compound & symmetry & method & ρ [g/cc] & mean distance to the closest neighbouring atom [Å] & a [Å] & b-axis lattice constant [Å] & c [Å] & mean interatomic distance between germanium and its 4 nearest neighbouring atoms [Å] \\
\hline
GeN$_{8}$Si$_{2}$SnZn$_{4}$ & P1 & PBE & 5.537 & 1.857 & 5.232 & 5.498 & 6.476 & 1.896 \\